Calculated properties

- O abstraction from HCOOH* forming CHOH* and O* on Mo(110) functionalized with 2.3 acac per nm², 1.75 nm² cell, acac: acetylacetonate: RPBE//rev-vdW-DF2 (remark: the layer has a lower arrangement that the search missed; any barrier to entering the layer is left out; the top lies below the separated reactants or products) energy of the transition state relative to the gas-phase reactant 0.11 eV